{"formula": "bare monoclinic WO3(001)", "case": "etch step HCl(g) → Cl (on 1 W) + H (on 1 O) (HCl splitting its H-Cl bond, starting over W and O), 1.08 nm² cell", "xc": "transition-state theory on RPBE//r2SCAN+rVV10", "remark": "not checked against measurements", "log10 of the rate of crossing the barrier in s⁻¹ (from the gas at 1 Torr, per free site, 600 °C)": 0.7}
{"formula": "O-vacancy defect close to the Al2O3 (amorphous)/ZnO(11-20) heterointerface", "case": "3.5 Å into the amorphous Al2O3 from interface 2, at a site bonded to 3 Al", "xc": "HISS", "remark": "one site in one model; shallow levels aren't counted; a nearby site is lower; a lower state of another sort isn't counted; a lower structure may be missing", "stable charge across the gap of ZnO [e]": 2}
{"formula": "rock-salt MgO", "case": "Zr-for-Mg substitution (ZrMg), charge +1, 1 unpaired electron, no free-carrier scattering, 1e20 defects/cm³", "xc": "HSE06 (partly with r2SCAN force constants) + T-matrix and Boltzmann transport", "remark": "the same calculation in r2SCAN missed its lab check on dopants that give free carriers; the defect's scattering is probably a little low; leaves out scattering by the defect's spin or reorientation", "reduction of the lattice thermal conductivity at 300 K [%]": 27, "added thermal resistivity at 300 K [m K/kW]": 6.9}
{"formula": "m-ZrO2", "case": "pair made of a Mg-for-Zr substitution and an Y-for-Zr substitution (MgZr–YZr), charge 0, spin 1/2, about C1 symmetry, nucleus: Y with 7 O at 2.17 to 2.40 Å, part of the defect, 3.23 Å from the atom with the most spin", "xc": "HSE06", "remark": "the isotropic part lacks core polarization", "principal ⁸⁹Y hyperfine value (smallest in size) [MHz]": -0.50, "principal ⁸⁹Y hyperfine value (middle in size) [MHz]": -0.65, "principal ⁸⁹Y hyperfine value (largest in size) [MHz]": -3.37}
{"formula": "bare GaP(110)", "case": "reaction NH3(g) → NH2* + H* (dissociative adsorption; NH2 goes to the Ga atom and H to the P atom) at two bonded surface atoms (bare Ga and bare P), 1.25 nm² cell", "xc": "r2SCAN+rVV10", "remark": "charges from the smooth valence density", "total Bader charge of the atoms that came from the gas (at the transition state) [e]": -0.32, "total Bader charge of the atoms that came from the gas (with the products adsorbed) [e]": -0.94}
{"formula": "non-crystalline In–Ga–Zn oxide with [In]:[Ga]:[Zn] = 2:1:3", "case": "Zn atom (bonded to 4 O at 1.88 to 2.03 Å), defect-free, quenched sample 5", "xc": "HSE06 on r2SCAN geometries", "remark": "such values missed their lab check; a learned potential made the glass", "quadrupole coupling C_Q of ⁶⁷Zn [MHz]": 32.1}
{"formula": "C-type Y2O3", "case": "pair made of a Ge-for-Y substitution and a N-for-O substitution (GeY–NO), charge +1, spin 1/2, on the Y site with 6 O at a mean 2.28 Å, about C1 symmetry, nucleus: O with 3 Y at 2.18 to 2.22 Å, 2.75 Å from the atom with the most spin", "xc": "HSE06", "isotropic ¹⁷O hyperfine coupling a [MHz]": -18.6, "axial ¹⁷O hyperfine coupling b (A∥ = a + 2b) [MHz]": -12.3, "quadrupole coupling eQVzz/h of ¹⁷O [MHz]": -1.09, "field-gradient asymmetry η": 0.69, "net spin on the atom (in its Voronoi cell) [electrons]": 0.073, "net s spin on the atom (in its PAW sphere) [electrons]": 0.003}
{"formula": "β-Si3N4(0001) (NH2: 6.0 nm⁻², NH: 6.0 nm⁻²)", "case": "etch step (*N)2(*NH)Si(OH) + H2O(g) + NH3(g) → (*N)(*NH)Si(OH)2 + *NH + NH3(g) (H2O breaking the Si-N back bond (to *N), with NH3 as the proton's relay), 1.50 nm² cell", "xc": "r2SCAN+rVV10", "zero-point correction to the activation barrier (from the adsorbed state) [eV]": 0.01, "zero-point correction to the transition-state energy (relative to the separated reactants) [eV]": 0.17, "zero-point correction to the co-adsorption energy of both molecules before reaction [eV]": 0.16, "zero-point correction to the reaction energy (from the separated reactants to the separated products) [eV]": 0.12}
{"formula": "amorphous In-Ga-Zn oxide (In:Ga:Zn = 10:1:1)", "case": "O atom (bonded to 2 In and 2 Zn; 3.07 Å from the defect) at an O vacancy with one H 3.6 Å away (charge -1; as H on metal; the missing O was bonded to 3 In and 1 Zn; the metals nearest to the vacant site are In at 1.7 Å, In at 2.0 Å, In at 2.3 Å, In at 3.5 Å and In at 3.9 Å)", "xc": "LAK on r2SCAN geometries", "remark": "such values missed their lab check; a learned potential made the glass; it may ionize in a larger cell; metals trap two of the electrons, and in HSE06 such forms are almost never as stable as charge +1", "quadrupole coupling C_Q of ¹⁷O [MHz]": 0.98}
{"formula": "HfO2", "sg": "Pca21, #29", "case": "pair made of a C-for-O substitution and a Sc-for-Hf substitution (CO–ScHf), charge +3, at a 3-fold site of O, C1 symmetry, local vibrational mode: the highest of 3", "xc": "RPBE at r2SCAN's lattice", "remark": "its lab check passed, but had no case like this", "harmonic wavenumber [cm-1]": 1264}
{"formula": "ferroelectric TaLiO3", "sg": "R3c, #161", "case": "Ce-for-Li substitution (CeLi)", "xc": "r2SCAN with HSE06 band edges", "remark": "such peaks were too low in GaN; not checked against measurements", "emission peak if radiative (hole capture at charge +2) [eV]": 2.27}
{"formula": "Q³ α-cristobalite SiO2(101) surface (4.9 SiOH nm⁻²)", "case": "band of the antisymmetric N-C stretch of CH3 bonded to N (mixed with the rock of CH3 bonded to N; one mode per cell) at the reacting site before the step O-Hf(C5H5)(NMe2)(OH)* + H2O → O-Hf(C5H5)(OH)2* + HNMe2 (earlier: HfCp(NMe2)3 binds at O-H and loses NMe2 as HNMe2, then H2O replaces the grafted group's NMe2 with OH, releasing HNMe2), 1.6 nm² cell", "xc": "GGA-PBEsol", "remark": "not checked against measurements; rough, from few k-points", "infrared intensity (per cell, summed over both in-plane directions) [km/mol]": 36}
{"formula": "a free-standing (100) film of 6 cation layers cut from polar orthorhombic (Pca21) Hf0.5Zr0.5O2", "case": "polar axis c, Hf and Zr in alternate planes, bare", "xc": "r2SCAN on r2SCAN+rVV10 geometries", "remark": "not checked against measurements; it may have no barrier to the lower form; only metastable", "surface energy (mean of both faces) [J/m2]": 1.60, "energy relative to the bulk monoclinic (P21/c) phase [meV per cation]": 479.6, "vacuum level at the polarization's positive face minus that at its negative face [eV]": -0.20}
{"formula": "rutile-type TiO2 with 2 substitutional W and 1 vacancy, both on the Ti sublattice, per 16 formula units", "case": "lowest arrangement found, stress-free, space group Fmmm", "xc": "r2SCAN+rVV10", "remark": "not checked against measurements", "mean bond length of Ti [Å]": 1.951, "shortest bond of Ti [Å]": 1.806, "effective coordination number of Ti": 5.9, "largest displacement of Ti from its ideal site [Å]": 0.08, "mean bond length of W [Å]": 1.878, "shortest bond of W [Å]": 1.772}
{"formula": "N2 on Ge(100)-(2×1) bearing an OH–H pair on every dimer in the same-side (non-alternating) arrangement along the row", "case": "coverage 0.78 per nm², intact", "xc": "r2SCAN+rVV10", "shortest hydrogen bond (O-H···N, from the surface's H to the acceptor) [Å]": 2.29, "largest change in N-N bond length on adsorption [Å]": 0.000}
{"formula": "tetragonal (P4mm) BaTiO3(001) sandwiched between short-circuited Pt(001) electrodes", "case": "17 cation planes thick, ending in BaO, fcc Pt strained to fit the film, abrupt single-domain model, with Ca in place of all the outermost cations at its top interface, polarized away from the top interface, at the interface that the polarization points away from", "xc": "r2SCAN+rVV10", "remark": "not checked against measurements", "areal density of contacts from the film's O to the electrode's Pt [per nm²]": 6.4, "shortest length of contacts from the film's O to the electrode's Pt [Å]": 2.01, "mean length of contacts from the film's O to the electrode's Pt [Å]": 2.01, "areal density of contacts from the film's Ca to the electrode's Pt [per nm²]": 31.8, "shortest length of contacts from the film's Ca to the electrode's Pt [Å]": 2.81, "mean length of contacts from the film's Ca to the electrode's Pt [Å]": 3.56}